DFT results

Q: What does HSE06-D3(BJ)//r2SCAN+rVV10 give for the reaction Hf(acac)3* + Cl* + Hacac(g) → Hf(acac)4* + HCl(g) at a top Hf atom (originally bonded to 4 O and 3 Cl) on chlorinated (-111) facet of m-HfO2 carrying 9.2 Cl per square nanometre (simulation cell with a 1.31 nm² cross-section parallel to the surface) (remark: not checked against measurements; a state may be metastable; crowded by its periodic images; includes the strain of a crowded layer; may include a rearrangement of the surface)?
A: The ΔE of ligand uptake is 0.31 eV.

Task: estimate the ωB97M-V//r2SCAN+rVV10 result for the reaction Al* + iPrOH(g) → Al(OiPr)* + H* (on O) at a top Al atom (originally bonded to 3 O) on clean α-Al2O3(0001) surface (simulation cell with a 1.37 nm² cross-section parallel to the surface) (remark: not checked against measurements).
Answer: ΔE of ligand uptake -1.87 eV

Task: estimate the RPBE//r2SCAN+rVV10 result for the reaction AlH2* + F* + H2(g) → AlH3* + HF(g) at a top Al atom (originally bonded to 5 F) on amorphous AlF3 (1.39 nm² cell) (remark: not checked against measurements; a state may be metastable; one site of one small amorphous model).
Answer: ΔE of ligand uptake 1.87 eV